DFT results

## half-monolayer (2×1) phase of O in triply coordinated sites on Mo(110), surface Mo atom (bonded to H, 2 O and 10 Mo, and to As of the adsorbate; 1.0 Å below the adsorbate-free surface's top heavy atom) beside reacted AsH3 (split into AsH (on Mo) and 2 × H (on Mo)), 0.89 nm⁻² coverage
r2SCAN ΔSCF on r2SCAN+rVV10 geometries results
remark: its lab check passed, but had no case like this; other products may be lower
molybdenum 3d5/2 electron binding energy below the Fermi level after calibration against a single experimental peak: 228.35 eV
Mo 3d5/2 CLS relative to the substrate component: 0.46 eV
Mo 3d5/2 core-level shift excluding final-state screening, relative to the same line of the substrate: 0.56 eV
screening component of the substrate-referenced molybdenum 3d5/2 binding-energy shift: -0.10 eV